Compound	Space group	Case	Method	Calculated largest spacing between adjacent energy levels near the Fermi level [eV]	Calculated HOMO-LUMO gap [eV]
Zn8S3Se2Te3	Pm	P dopant on a Se site (site 2 of 2), 1 in 4	vdW-DF	1.115	0.000